Relaxed structures from a DFT study of Mg on Al's site in LaAlO3 (R-3c)

They can include metastable forms and reference structures, such as a clean host or a free molecule. Learned potentials proposed many of the starting structures, and made any amorphous part.

A periodic cell (Al31La32MgO96, charge +1, net moment 2 μB), relaxed in HSE06:
160
Lattice="0 0 -13.1112 0 -12.3987 4.3704 -10.7376 6.1994 4.3704" pbc="T T T"
O -1.444 -0.592 -11.996
Al -2.693 -1.564 -10.914
O -1.24 -2.183 -9.852
La -2.67 -4.639 -9.843
O -0.154 -4.647 -9.831
O -2.912 -0.054 -9.791
O -6.617 2.166 -9.817
La -8.036 4.607 -9.803
Al -2.693 1.525 -8.75
O -1.562 -8.792 -7.848
O -1.445 -3.716 -7.665
O -5.194 -1.545 -7.668
O -7.871 3.096 -7.652
La -5.402 -6.18 -7.629
O -2.489 -6.214 -7.63
O -4.126 -4.041 -7.634
La -2.69 -1.559 -7.648
O -6.809 0.629 -7.615
O -1.455 0.618 -7.615
O -4.135 0.959 -7.643
La -5.372 3.097 -7.637
O -9.507 5.214 -7.641
Al -8.027 -4.602 -6.561
Al -2.683 -4.647 -6.551
Al -0.001 0 -6.553
Al -8.052 4.638 -6.552
Al -5.358 -0.003 -6.547
O -1.285 -10.366 -5.515
O -3.938 -9.931 -5.497
O -0.28 -7.691 -5.461
O -3.932 -5.591 -5.452
O -6.614 -5.267 -5.478
O -1.253 -5.221 -5.459
O -8.201 -3.095 -5.47
La -5.358 -3.088 -5.461
O -2.869 -3.099 -5.461
O -6.59 -0.94 -5.454
O -9.268 -0.604 -5.533
O -3.912 -0.634 -5.502
La -2.679 1.547 -5.483
La -8.038 1.556 -5.461
O -5.55 -7.759 -5.438
La -2.717 -7.743 -5.432
O -9.321 -5.53 -5.381
O -1.227 -0.942 -5.442
O -5.505 1.53 -5.398
O -9.284 3.711 -5.439
La -10.714 6.162 -5.432
Al -5.371 -6.198 -4.365
Al -0.024 -6.19 -4.379
Al -2.69 -1.552 -4.381
Al -8.043 -1.528 -4.388
Al -10.734 3.098 -4.369
O -10.418 -4.713 -3.493
O -9.472 -2.068 -3.355
O -2.496 -9.285 -3.322
La 0.001 -9.304 -3.317
O -4.127 -7.128 -3.258
O -6.813 -6.814 -3.285
O -1.458 -6.784 -3.263
O -5.207 -4.639 -3.289
La -2.687 -4.642 -3.281
O -1.459 -2.472 -3.256
O -4.131 -2.152 -3.287
La -10.707 0.026 -3.277
O -7.856 0.046 -3.317
La -5.369 0.009 -3.272
O -2.539 0.02 -3.322
La -0.019 -0.003 -3.316
O -6.801 2.512 -3.267
O -10.57 4.663 -3.293
La -8.055 4.651 -3.274
La -7.967 -4.632 -3.225
O -6.804 -2.46 -3.245
O -9.494 2.188 -3.25
O -4.106 2.254 -3.16
Al -2.679 -7.749 -2.187
Mg -10.71 -3.103 -2.209
Al -5.354 -3.095 -2.178
Al -0.003 -3.106 -2.193
Al -2.664 1.504 -2.193
Al -8.049 1.554 -2.187
O -0.173 -10.862 -1.073
O -3.915 -8.698 -1.08
O -6.597 -8.391 -1.117
O -1.243 -8.384 -1.121
O -8.209 -6.224 -1.078
La -5.359 -6.21 -1.078
O -2.86 -6.221 -1.059
La 0 -6.205 -1.108
O -6.567 -4.054 -1.067
O -1.236 -4.044 -1.092
O -9.209 -3.75 -1.092
O -3.905 -3.723 -1.126
La -8.058 -1.557 -1.106
O -5.534 -1.562 -1.074
La -2.7 -1.566 -1.105
O -0.17 -1.565 -1.098
O -9.297 0.607 -1.099
O -3.926 0.606 -1.083
O -6.611 0.92 -1.116
La -10.736 3.097 -1.09
O -8.203 3.093 -1.074
La -5.43 3.105 -1.068
Al -5.363 -9.283 0.02
Al -0.002 -9.298 -0.009
Al -8.035 -4.655 0.012
Al -2.681 -4.642 -0.004
Al -0.048 -0.088 -0.011
Al -5.383 -0.008 -0.004
Al -8.078 4.647 0.022
O -1.446 -9.901 1.097
O -5.21 -7.717 1.081
La -2.675 -7.723 1.056
O -6.822 -5.581 1.128
O -1.44 -5.554 1.106
O -9.502 -5.265 1.089
O -4.129 -5.244 1.085
O -7.866 -3.104 1.103
La -5.37 -3.095 1.097
O -2.508 -3.076 1.068
O -9.506 -0.945 1.088
O -4.128 -0.909 1.117
O -6.819 -0.616 1.08
La -8.066 1.538 1.095
La -2.765 1.475 1.14
O -10.557 1.551 1.084
O -5.226 1.566 1.072
O -6.849 3.727 1.14
O -9.527 4.031 1.066
Al -5.373 -6.187 2.19
Al -8.056 -1.558 2.178
Al -5.386 3.107 2.189
O -1.251 -11.514 3.232
O -3.925 -6.824 3.239
O -6.616 -7.116 3.338
O -1.251 -7.108 3.27
O -9.288 -6.819 3.264
O -5.547 -4.66 3.288
La -8.057 -4.639 3.263
O -9.298 -2.49 3.281
O -3.928 -2.519 3.273
O -6.611 -2.173 3.263
O -8.223 -0.01 3.281
La -5.394 -0.011 3.293
O -9.286 2.481 3.253
O -2.802 -9.311 3.357
Al -2.735 -7.669 4.361
Al -5.365 -3.108 4.364
Al -8.055 1.547 4.371
O -4.182 -8.325 5.439
O -6.807 -3.726 5.439
O -10.576 -1.537 5.44
O -9.499 0.941 5.432
O -7.961 -6.202 5.544
O -9.499 -4.021 5.492
La -8.054 -1.536 5.453
La -10.736 3.07 5.469
Al -10.733 0.011 6.545
La -10.716 -3.065 7.607

A periodic cell (Al31La32MgO96, charge +2, net moment 3 μB), relaxed in HSE06:
160
Lattice="0 0 -13.1112 0 -12.3987 4.3704 -10.7376 6.1994 4.3704" pbc="T T T"
O -1.422 -0.599 -11.986
O -0.179 -4.649 -9.834
O -1.255 -2.177 -9.829
La -5.387 -0.007 -9.819
O -2.914 -0.042 -9.808
La -8.035 4.59 -9.804
Al -2.689 1.526 -8.751
Al 0 -3.094 -8.74
Al -8.042 1.531 -8.718
O -1.561 -8.801 -7.874
O -4.112 -4.046 -7.657
O -5.187 -1.562 -7.653
O -9.487 5.208 -7.668
O -2.494 -6.219 -7.616
La -0.028 -6.093 -7.604
O -1.424 -3.732 -7.649
La -2.689 -1.555 -7.649
O -6.772 0.618 -7.65
O -1.443 0.61 -7.639
O -9.427 0.866 -7.553
O -4.114 0.945 -7.635
La -10.731 3.064 -7.633
O -7.863 3.074 -7.626
La -5.363 3.093 -7.639
Mg -0.001 -9.3 -6.601
Al -8.021 -4.607 -6.566
Al -5.355 -0.003 -6.553
Al -8.053 4.635 -6.553
Al -2.693 -4.639 -6.546
O -1.286 -10.348 -5.516
O -3.95 -9.927 -5.476
O -5.55 -7.754 -5.453
O -0.266 -7.663 -5.515
O -3.943 -5.576 -5.459
O -6.622 -5.272 -5.464
O -8.188 -3.086 -5.494
La -5.349 -3.102 -5.475
O -2.881 -3.086 -5.477
O -6.617 -0.922 -5.48
O -1.243 -0.926 -5.451
O -3.934 -0.626 -5.479
La -2.678 1.547 -5.489
O -9.303 3.72 -5.454
La -2.725 -7.744 -5.435
O -9.328 -5.525 -5.4
O -1.265 -5.207 -5.438
O -9.344 -0.667 -5.4
O -5.515 1.542 -5.41
La -8.012 1.596 -5.434
La -10.724 6.161 -5.434
Al -5.365 -6.204 -4.37
Al -0.02 -6.184 -4.38
Al -2.697 -1.552 -4.382
Al -7.958 -1.543 -4.383
O -10.389 -4.7 -3.506
O -9.527 -1.997 -3.505
O -2.487 -9.295 -3.309
La -0.001 -9.299 -3.32
O -4.108 -7.134 -3.283
O -6.793 -6.843 -3.279
O -1.436 -6.806 -3.268
O -5.205 -4.651 -3.28
La -2.688 -4.644 -3.278
O -1.445 -2.477 -3.282
O -4.134 -2.166 -3.287
O -7.822 0.03 -3.298
La -5.344 0.023 -3.263
O -2.539 0.007 -3.309
La -0.019 -0.013 -3.323
O -9.47 2.189 -3.279
O -6.785 2.503 -3.255
O -10.56 4.659 -3.284
La -7.948 -4.68 -3.234
O -6.825 -2.481 -3.245
O -4.091 2.253 -3.182
Al -0.004 -12.392 -2.192
Al -2.678 -7.751 -2.192
Al -5.356 -3.099 -2.176
Al -0.011 -3.112 -2.183
Al -2.665 1.5 -2.196
Al -8.043 1.557 -2.182
O -0.178 -10.848 -1.1
O -3.931 -8.685 -1.09
O -6.624 -8.394 -1.089
O -1.253 -8.372 -1.1
O -8.221 -6.206 -1.105
La -5.356 -6.211 -1.078
O -2.865 -6.211 -1.081
La -0.007 -6.205 -1.118
O -6.562 -4.052 -1.068
O -1.261 -4.031 -1.108
O -9.188 -3.689 -1.146
O -3.918 -3.713 -1.107
La -2.697 -1.567 -1.104
O -0.175 -1.56 -1.109
La -8.029 -1.519 -1.064
O -5.543 -1.548 -1.088
O -9.308 0.633 -1.105
O -3.941 0.619 -1.094
O -6.626 0.932 -1.083
La -10.736 3.117 -1.078
O -8.212 3.11 -1.088
La -5.431 3.112 -1.063
Al -5.36 -9.28 0.022
Al -0.001 -9.3 -0.017
Al -8.032 -4.641 -0.01
Al -2.681 -4.639 -0.012
Al -0.044 -0.088 -0.013
Al -5.376 -0.003 0
Al -8.076 4.648 0.022
La -2.687 -7.728 1.048
O -1.433 -9.918 1.096
La -8.052 -7.741 1.101
O -5.204 -7.722 1.09
O -6.816 -5.584 1.106
O -1.41 -5.555 1.062
O -9.499 -5.256 1.062
O -4.108 -5.26 1.088
O -7.862 -3.104 1.101
La -5.364 -3.101 1.092
O -2.494 -3.087 1.083
O -9.492 -0.948 1.063
O -4.111 -0.917 1.091
O -6.81 -0.625 1.087
O -10.549 1.54 1.105
La -8.063 1.547 1.102
La -2.765 1.473 1.136
O -5.215 1.553 1.091
O -6.83 3.722 1.115
O -9.503 4.005 1.091
Al -5.375 -6.186 2.187
Al -0.054 -6.193 2.175
Al -8.059 -1.556 2.178
Al -2.691 -1.563 2.195
Al -5.383 3.105 2.188
O -1.264 -11.516 3.246
La -0.001 -9.3 3.195
O -1.289 -7.098 3.246
O -2.806 -9.309 3.34
O -6.633 -7.098 3.329
O -9.306 -6.81 3.28
O -3.949 -6.82 3.261
La -8.056 -4.642 3.252
O -5.546 -4.644 3.263
La -2.694 -4.631 3.266
O -9.31 -2.48 3.27
O -3.942 -2.502 3.263
O -6.632 -2.164 3.289
O -8.241 -0.005 3.281
O -6.643 2.182 3.282
O -9.33 2.454 3.329
Al -2.739 -7.67 4.357
Al -5.363 -3.11 4.358
O -4.17 -8.338 5.443
O -6.791 -3.751 5.432
La -8.034 -1.56 5.418
La -5.403 -6.189 5.478
O -9.486 -4.031 5.466
O -10.558 -1.55 5.466
O -7.96 -6.218 5.558

A periodic cell (Al31La32MgO96, charge +1, net moment 2 μB), relaxed in HSE06:
160
Lattice="0 0 -13.1112 0 -12.3987 4.3704 -10.7376 6.1994 4.3704" pbc="T T T"
O -1.415 -0.625 -11.989
La -2.712 1.466 -11.967
O -0.194 -4.655 -9.822
O -1.267 -2.179 -9.822
La -5.382 -0.005 -9.821
O -2.909 -0.038 -9.806
Al 0.001 -3.084 -8.746
Al -8.042 1.536 -8.722
Al -2.698 1.536 -8.73
O -1.559 -8.767 -7.857
O -4.097 -4.036 -7.669
O -5.164 -1.549 -7.661
O -6.766 0.623 -7.655
O -9.457 5.233 -7.683
O -2.478 -6.201 -7.631
La -0.025 -6.092 -7.602
O -6.776 -3.724 -7.637
O -1.409 -3.718 -7.627
La -2.68 -1.551 -7.645
O -1.443 0.616 -7.632
O -4.11 0.952 -7.617
La -10.729 3.095 -7.644
O -7.849 3.086 -7.642
O -9.42 0.882 -7.534
Mg -0.016 -9.323 -6.581
Al -5.356 -0.003 -6.552
Al -8.052 4.643 -6.559
Al -2.693 -4.636 -6.545
La -0.002 -12.393 -5.477
O -1.323 -10.302 -5.461
O -3.966 -9.929 -5.456
O -0.278 -7.657 -5.513
O -3.952 -5.586 -5.482
O -6.629 -5.296 -5.467
O -8.212 -3.115 -5.469
La -5.365 -3.119 -5.474
O -2.899 -3.091 -5.466
O -6.628 -0.942 -5.501
O -1.257 -0.941 -5.476
O -3.943 -0.619 -5.46
O -9.317 3.713 -5.486
O -5.562 -7.767 -5.437
La -2.728 -7.752 -5.434
O -1.272 -5.204 -5.427
O -9.345 -0.67 -5.388
O -5.536 1.535 -5.4
La -8.017 1.599 -5.44
Al -5.372 -6.202 -4.37
Al -0.017 -6.18 -4.381
Al -7.957 -1.547 -4.382
Al -2.693 -1.549 -4.379
O -9.52 -1.999 -3.483
O -10.48 -4.709 -3.361
La -5.367 -9.298 -3.276
O -2.495 -9.285 -3.287
La -0.005 -9.297 -3.318
O -4.101 -7.124 -3.29
O -6.782 -6.82 -3.253
La -8.046 -4.689 -3.279
O -5.183 -4.638 -3.3
La -2.69 -4.641 -3.279
O -6.824 -2.485 -3.255
O -1.428 -2.477 -3.293
O -4.124 -2.154 -3.267
O -7.804 0.037 -3.307
La -5.336 0.019 -3.26
O -2.51 0.011 -3.307
O -9.455 2.194 -3.295
O -10.548 4.665 -3.295
O -1.424 -6.797 -3.248
O -4.078 2.249 -3.193
O -6.772 2.52 -3.234
Al -0.005 -12.393 -2.194
Al -2.684 -7.749 -2.184
Al -5.367 -3.103 -2.182
Al -0.008 -3.108 -2.178
Al -2.656 1.503 -2.192
Al -8.038 1.56 -2.183
La -2.673 -10.852 -1.109
O -0.189 -10.853 -1.088
O -3.943 -8.698 -1.106
O -6.639 -8.394 -1.081
O -1.264 -8.371 -1.08
O -8.245 -6.204 -1.097
La -5.371 -6.201 -1.092
O -2.884 -6.218 -1.07
La -0.005 -6.204 -1.113
O -6.576 -4.056 -1.088
O -1.273 -4.048 -1.131
O -9.201 -3.663 -1.098
O -3.93 -3.718 -1.098
O -5.557 -1.551 -1.079
La -2.679 -1.566 -1.092
O -0.201 -1.576 -1.081
La -8.03 -1.526 -1.062
O -9.314 0.624 -1.127
O -3.936 0.61 -1.107
O -6.626 0.933 -1.074
La -10.734 3.126 -1.079
O -8.235 3.095 -1.073
La -5.413 3.105 -1.063
Al -5.358 -9.277 0.02
Al -8.033 -4.634 -0.01
Al -2.683 -4.644 -0.012
Al -5.366 0.001 0.004
O -1.419 -9.909 1.118
La -8.057 -7.732 1.093
O -5.17 -7.712 1.06
La -2.678 -7.732 1.053
O -6.803 -5.58 1.089
O -1.401 -5.558 1.053
O -9.491 -5.241 1.084
O -4.099 -5.247 1.111
O -7.833 -3.093 1.102
La -5.361 -3.101 1.088
O -2.485 -3.094 1.078
O -9.48 -0.943 1.052
O -4.101 -0.919 1.085
O -6.796 -0.61 1.11
O -10.527 1.554 1.093
La -8.055 1.554 1.102
O -5.181 1.56 1.081
O -6.808 3.72 1.093
O -9.476 4.034 1.122
La -10.725 6.193 1.082
Al -5.373 -6.194 2.176
Al -0.05 -6.195 2.177
Al -8.056 -1.555 2.182
Al -2.687 -1.566 2.191
Al -5.379 3.104 2.187
O -1.289 -7.111 3.233
O -9.321 -2.484 3.25
O -3.954 -2.509 3.244
O -1.261 -11.502 3.264
O -6.627 -7.15 3.253
O -9.315 -6.825 3.273
O -3.951 -6.823 3.265
O -5.566 -4.66 3.281
La -8.058 -4.648 3.261
La -2.69 -4.629 3.264
O -6.639 -2.165 3.305
O -8.256 -0.013 3.293
O -6.649 2.156 3.254
O -9.341 2.449 3.336
La -8.055 4.632 3.278
O -2.81 -9.314 3.361
Al -8.055 -7.746 4.369
Al -2.736 -7.665 4.358
Al -10.735 -3.099 4.36
Al -5.364 -3.107 4.365
Al -10.723 6.179 4.351
O -7.86 -6.19 5.426
O -9.467 -4.019 5.443
La -8.035 -1.572 5.425
O -4.156 -8.321 5.467
La -5.395 -6.186 5.467
O -10.538 -1.544 5.463
Al -8.046 -4.66 6.544
O -9.308 -5.623 7.578
La -10.719 -3.137 7.606

A periodic cell (Al31La32MgO96, net moment 1 μB), relaxed in HSE06:
160
Lattice="0 0 -13.1112 0 -12.3987 4.3704 -10.7376 6.1994 4.3704" pbc="T T T"
O -1.439 -0.629 -12.007
La -2.71 1.465 -11.964
La -2.668 -4.636 -9.846
O -0.175 -4.648 -9.832
O -1.254 -2.178 -9.839
O -2.909 -0.043 -9.803
Al -2.704 1.534 -8.73
O -1.56 -8.766 -7.839
O -4.112 -4.045 -7.655
O -5.171 -1.545 -7.663
O -7.854 3.097 -7.656
O -9.476 5.226 -7.668
O -2.47 -6.207 -7.634
O -6.794 -3.711 -7.641
O -1.432 -3.711 -7.649
La -2.682 -1.558 -7.645
O -6.804 0.62 -7.63
O -1.456 0.612 -7.616
O -4.133 0.956 -7.632
La -5.375 3.101 -7.645
Al -2.683 -4.646 -6.552
Al -0.003 -0.003 -6.557
Al -8.052 4.644 -6.56
Al -5.361 -0.006 -6.547
O -1.324 -10.31 -5.454
O -3.957 -9.927 -5.472
O -0.292 -7.676 -5.476
O -3.94 -5.597 -5.471
O -6.619 -5.281 -5.476
La -10.705 -3.105 -5.467
O -8.226 -3.114 -5.465
La -5.375 -3.106 -5.461
O -2.893 -3.097 -5.465
O -6.601 -0.953 -5.47
O -1.242 -0.953 -5.463
O -9.273 -0.599 -5.513
O -3.922 -0.618 -5.476
La -8.044 1.557 -5.468
O -9.299 3.707 -5.47
O -5.565 -7.765 -5.437
La -2.719 -7.753 -5.432
O -1.263 -5.209 -5.44
O -5.53 1.531 -5.402
Al -5.378 -6.198 -4.367
Al -0.022 -6.187 -4.382
Al -2.687 -1.552 -4.378
Al -8.042 -1.535 -4.387
Al -10.735 3.105 -4.376
O -2.505 -9.286 -3.288
La -0.005 -9.307 -3.318
O -4.12 -7.13 -3.272
O -6.802 -6.802 -3.266
O -1.446 -6.788 -3.251
O -10.503 -4.731 -3.341
La -8.069 -4.646 -3.27
O -5.18 -4.638 -3.297
La -2.689 -4.643 -3.283
O -6.803 -2.475 -3.267
O -1.442 -2.486 -3.278
O -9.464 -2.083 -3.343
O -4.121 -2.149 -3.273
La -10.704 0.02 -3.279
O -7.838 0.04 -3.312
La -5.364 0.001 -3.271
O -2.507 0.011 -3.307
O -9.479 2.182 -3.276
O -6.79 2.518 -3.252
O -10.557 4.658 -3.294
La -8.063 4.655 -3.285
O -4.095 2.235 -3.18
Al -2.686 -7.75 -2.181
Mg -10.726 -3.127 -2.197
Al -5.367 -3.102 -2.186
Al -0.001 -3.104 -2.19
Al -2.657 1.504 -2.19
Al -8.047 1.554 -2.189
La -2.675 -10.852 -1.104
O -0.189 -10.861 -1.076
O -3.93 -8.705 -1.09
O -6.614 -8.381 -1.101
O -1.256 -8.373 -1.094
La -10.734 -6.19 -1.109
O -8.24 -6.215 -1.085
La -5.375 -6.2 -1.094
O -2.882 -6.22 -1.064
O -6.585 -4.054 -1.086
O -1.25 -4.052 -1.109
O -3.921 -3.719 -1.109
La -8.063 -1.567 -1.108
O -5.555 -1.558 -1.08
La -2.682 -1.566 -1.094
O -0.199 -1.569 -1.088
O -9.304 0.605 -1.117
O -3.923 0.599 -1.094
O -6.613 0.929 -1.1
La -10.734 3.105 -1.094
O -8.228 3.086 -1.074
La -5.415 3.096 -1.069
O -9.227 -3.718 -1.039
Al -5.363 -9.282 0.017
Al 0 -9.299 -0.006
Al -8.038 -4.651 0.01
Al -2.685 -4.649 -0.005
Al -5.374 -0.007 -0.002
Al -8.059 4.649 -0.002
O -1.434 -9.901 1.112
O -5.175 -7.719 1.066
La -2.669 -7.729 1.06
O -6.81 -5.59 1.099
O -1.432 -5.571 1.087
O -9.494 -5.26 1.105
O -4.121 -5.243 1.099
O -7.834 -3.105 1.115
La -5.369 -3.1 1.091
O -2.499 -3.096 1.077
O -9.494 -0.952 1.066
O -4.119 -0.924 1.101
O -6.805 -0.608 1.099
La -8.059 1.541 1.094
O -10.535 1.552 1.085
O -5.19 1.562 1.072
O -6.826 3.714 1.108
O -9.499 4.049 1.091
Al -5.372 -6.197 2.178
Al -8.055 -1.559 2.179
Al -2.69 -1.57 2.192
Al -5.382 3.102 2.186
O -1.249 -11.488 3.257
O -6.612 -7.159 3.27
O -1.253 -7.12 3.258
O -9.299 -6.827 3.265
O -3.93 -6.818 3.251
O -5.569 -4.667 3.288
La -8.061 -4.645 3.268
O -9.311 -2.49 3.262
O -3.94 -2.52 3.259
O -6.62 -2.165 3.288
La -10.736 -0.006 3.267
O -8.244 -0.01 3.279
La -5.39 -0.01 3.289
O -6.626 2.145 3.27
O -9.3 2.484 3.268
La -8.055 4.643 3.279
O -2.811 -9.311 3.363
Al -2.732 -7.666 4.36
Al -5.368 -3.108 4.368
Al -8.057 1.549 4.367
Al -10.728 6.179 4.353
O -7.864 -6.188 5.431
O -10.553 -1.541 5.444
O -9.493 0.95 5.448
O -4.168 -8.317 5.455
La -10.727 -6.2 5.455
La -5.395 -6.182 5.471
O -9.481 -4.022 5.458
La -8.054 -1.553 5.459
La -10.735 3.095 5.458
Al -8.05 -4.655 6.547
Al -10.732 0.005 6.546
O -9.298 -5.621 7.597

A periodic cell (Al31La32MgO96, charge -1), relaxed in HSE06:
160
Lattice="0 0 -13.1112 0 -12.3987 4.3704 -10.7376 6.1994 4.3704" pbc="T T T"
La -0.001 -9.301 -9.797
La -2.678 -4.652 -9.832
O -0.187 -4.653 -9.831
O -1.245 -2.166 -9.84
O -2.905 -0.035 -9.808
Al -0.001 -3.101 -8.742
Al -2.698 1.535 -8.73
O -1.525 -8.677 -7.695
O -2.499 -6.185 -7.654
O -1.443 -3.702 -7.65
O -5.168 -1.545 -7.656
O -9.484 5.223 -7.662
La -2.669 -10.836 -7.636
La 0.001 -6.22 -7.636
O -4.127 -4.037 -7.645
O -6.805 -3.703 -7.645
La -2.685 -1.554 -7.648
O -6.815 0.602 -7.644
O -1.464 0.595 -7.606
O -4.137 0.955 -7.644
O -7.85 3.093 -7.649
Mg -0.001 -9.3 -6.556
Al -2.687 -4.645 -6.554
Al -5.37 -0.001 -6.557
Al -0.004 -0.003 -6.552
Al -8.052 4.644 -6.559
La -0.002 -12.38 -5.477
O -3.941 -9.913 -5.472
O -5.565 -7.757 -5.454
La -2.666 -7.759 -5.477
O -3.931 -5.597 -5.466
O -6.613 -5.269 -5.473
O -1.255 -5.225 -5.451
O -8.239 -3.114 -5.463
La -5.374 -3.107 -5.461
O -2.889 -3.095 -5.464
O -6.602 -0.957 -5.469
O -1.237 -0.954 -5.45
O -9.275 -0.597 -5.507
O -3.925 -0.604 -5.469
O -5.571 1.543 -5.457
La -8.054 1.552 -5.465
O -9.296 3.7 -5.463
O -1.296 -10.315 -5.414
O -0.226 -7.678 -5.404
Al -5.37 -6.2 -4.371
Al -0.006 -6.183 -4.359
Al -2.685 -1.55 -4.371
Al -8.042 -1.537 -4.383
Al -5.369 3.099 -4.372
La -5.366 -9.293 -3.282
O -2.5 -9.287 -3.28
La -0.001 -9.299 -3.317
O -4.126 -7.132 -3.269
O -6.808 -6.804 -3.276
O -10.514 -4.722 -3.338
La -8.073 -4.641 -3.266
O -5.175 -4.644 -3.289
La -2.69 -4.648 -3.278
O -6.799 -2.488 -3.27
O -1.445 -2.497 -3.273
O -4.123 -2.153 -3.278
O -9.443 -2.086 -3.328
O -7.834 0.033 -3.305
La -5.365 -0.001 -3.278
O -2.495 0 -3.284
O -9.494 2.164 -3.273
O -4.127 2.152 -3.288
O -6.806 2.512 -3.269
La -8.062 4.65 -3.281
O -10.552 4.651 -3.282
O -1.444 -6.776 -3.239
Al -2.686 -7.747 -2.182
Al -5.364 -3.102 -2.184
Al -0.001 -3.101 -2.186
Al -8.051 1.553 -2.188
Al -2.689 1.55 -2.19
O -0.186 -10.858 -1.081
La -2.679 -10.846 -1.094
O -3.934 -8.698 -1.097
O -6.612 -8.365 -1.098
O -1.25 -8.368 -1.095
O -8.24 -6.216 -1.089
La -5.368 -6.206 -1.094
O -2.886 -6.21 -1.071
La 0 -6.209 -1.094
O -6.575 -4.057 -1.077
O -1.239 -4.056 -1.095
O -3.913 -3.708 -1.106
La -8.071 -1.564 -1.106
O -5.56 -1.555 -1.087
O -0.206 -1.561 -1.089
La -2.688 -1.545 -1.091
O -9.293 0.611 -1.098
O -3.935 0.605 -1.099
O -6.613 0.94 -1.096
La -10.735 3.101 -1.094
O -8.245 3.096 -1.085
La -5.373 3.095 -1.094
O -9.214 -3.724 -1.048
Al -0.001 -9.3 -0.001
Al -8.036 -4.655 0.011
Al -2.685 -4.651 0
Al -5.37 -0.001 -0.001
Al -8.054 4.649 -0.001
La -0.002 -12.391 1.093
O -1.439 -9.91 1.089
La -2.679 -7.753 1.093
O -5.167 -7.744 1.084
O -6.812 -5.602 1.101
O -1.444 -5.584 1.099
O -9.498 -5.262 1.1
O -4.131 -5.246 1.094
O -7.837 -3.106 1.121
La -5.367 -3.097 1.092
O -2.494 -3.098 1.083
La -0.004 -3.103 1.092
O -9.485 -0.936 1.104
O -4.126 -0.942 1.095
O -6.804 -0.607 1.097
O -1.447 -0.613 1.097
La -8.051 1.543 1.089
O -10.533 1.559 1.088
O -5.18 1.553 1.085
O -6.826 3.706 1.104
O -9.501 4.055 1.093
Al -5.37 -6.2 2.184
Al -8.051 -1.552 2.188
Al -2.689 -1.555 2.186
Al -5.375 3.1 2.182
O -2.902 -9.294 3.247
O -1.255 -11.464 3.265
O -6.608 -7.155 3.275
O -1.241 -7.139 3.269
O -9.295 -6.817 3.269
O -3.927 -6.799 3.268
O -5.572 -4.657 3.285
La -8.061 -4.648 3.275
O -9.3 -2.491 3.28
O -3.933 -2.514 3.268
O -6.613 -2.153 3.287
O -8.244 -0.002 3.282
La -5.374 -0.001 3.276
O -6.616 2.151 3.277
O -9.294 2.495 3.271
La -8.05 4.646 3.276
Al -2.703 -7.746 4.358
Al -5.37 -3.101 4.37
Al -8.054 1.548 4.369
Al -10.733 6.181 4.358
O -4.165 -8.343 5.445
O -7.853 -6.191 5.439
O -10.553 -1.543 5.45
O -9.502 0.952 5.449
La -5.372 -6.195 5.462
O -9.489 -4.033 5.463
La -8.061 -1.555 5.463
Al -8.054 -4.654 6.551
Al -10.736 0.001 6.551
O -9.295 -5.625 7.608
